First-principles data

compound	symmetry	functional	formation energy [eV per atom]
CdPbBr6	R-3	SevenNet-l3i5 (machine-learned potential)	-0.63